Computed values

monoclinic ZnPbB2O5 [C2] was studied in DD-r2SCANH with spin-orbit coupling, where its calculated band gap equals 5.58 eV.
Within r2SCAN, monoclinic ZrRb2Te3 [P21/c] is found to have a density of 4.48 g/cm³, an energy above competing phases of -18 meV/atom and a cohesive energy of 3.56 eV/atom.
tetragonal Zn2AsI [I-42d] was studied in the study of doping limits (r2SCAN+rVV10, against HSE06's band edges), where its n-type doping limit below the conduction-band bottom equals 0.79 eV and its p-type doping limit above the valence-band top equals 0.28 eV.
orthorhombic SnInSc [Cmcm] was studied in r2SCAN+rVV10, where its energy of formation equals -0.51 eV per atom.
Within r2SCAN, a (51-1)-oriented surface of monoclinic Al5Cu4Ni [C2/m] (no spin) is found to have a work function of 4.67 eV.
A (102)-oriented surface of tetragonal Cu2AgSbSe4 [I-4] was studied in r2SCAN+rVV10, where its surface energy equals 0.41 J/m².
Within r2SCANh, monoclinic Nb4Li2O11 [C2/c] is found to have a net moment of 0.00 μB per atom.
Within HSE06, monoclinic SnZnCu2Te2Se2 [C2] is found to have a calculated least direct gap of 0.67 eV, a density of 5.76 g/cm³ and an energy above competing phases of 21 meV/atom.
tetragonal Ga4Co5Fe [P4/mmm] was studied in r2SCAN, where its density equals 8.99 g/cm³, its energy above competing phases equals 14 meV/atom, its cohesive energy equals 4.15 eV/atom and its states at Fermi level equals 0.26 per eV per atom.
Within r2SCAN, against HSE06's band edges, Bi on S's site in HgCd4S5 [R3m] is found to have a defect's donor level, below the conduction-band bottom of 0.55 eV, a defect's acceptor level, above the valence-band top of 1.08 eV and a defect's deepest level, from the nearer band edge of 0.55 eV.
Within band alignment in G0W0 (on r2SCAN's bands), a (100)-oriented surface of orthorhombic Zn2Na2Si2O7 [Ama2] is found to have an ionisation energy by G0W0 of 7.92 eV and an electron affinity by G0W0 at the most stable face of 1.23 eV.
Within GW (G0W0@r2SCAN), monoclinic SnTi3O8 [P2] (start: r²SCAN) is found to have a calculated band gap of 4.22 eV.
Within r2SCAN, Rb(O2)3 [C2/c] is found to have a bulk modulus of 17 GPa.
A neutral Te vacancy in MgGa3As3Te [R3m] was studied in r2SCAN+rVV10, where its change of the net moment by a vacancy equals 0.00 μB.
trigonal Ti5Na4O12 was studied in r2SCAN+rVV10, where its energy of formation equals -3.03 eV per atom.
rhombohedral SiTe [R-3m] was studied in r2SCAN+rVV10, where its volume equals 25.9 Å³ per atom.